SevenNet-0 (machine-learned potential) gives rhombohedral LaDyAl2O6 [R32] (remark: without LO-TO splitting) a top zone-centre optical mode of 731 cm⁻¹.
r2SCAN gives BAl2Sb3 [I-4m2] (remark: without LO-TO splitting) a top zone-centre optical mode of 508 cm⁻¹.
rev-vdW-DF2 gives tetragonal SrSnO2 [P4mm] (remark: without LO-TO splitting) a top zone-centre optical mode of 363 cm⁻¹.
r2SCAN gives MgTe [F-43m] (remark: without LO-TO splitting) a top zone-centre optical mode of 239 cm⁻¹. Measurements on MgTe (phase not stated) find a zone-centre TO phonon of 235 cm⁻¹ (300 K, Raman spectroscopy).